Simulation summary

Compound & System & Functional & Remark & Thermodynamically stable charge state with E_F at the 4H-SiC valence band maximum [e] & Most stable charge state when E_F lies at the CBM of 4H-SiC [e] \\
\hline
Si-for-C substitution in the near-interface region of the SiO2/4H-SiC(1-100) stack & interface 2, depth 0.2 Å into a-SiO2, CN(O) = 1, CN(Si) = 3 & HISS & one site in one model; shallow levels aren't counted; its depth differs with its charge & 2 & 0.00 \\